First-principles data

Crystal & Symmetry & System & Method & E_vac − E_VBM [eV] & experimental value \\
\hline
trigonal ordered Ga₀.₅Al₀.₅N & P3m1 & (112̄0) surface plane, 4.7 Å slab & DFT-LDA & 5.75 & - \\
alpha-cristobalite silica & P4₁2₁2 & (001) surface plane, 7.1 Å slab & DFT (PBE) & 8.09 & SiO2 (amorphous): ionisation energy 9.4 eV \\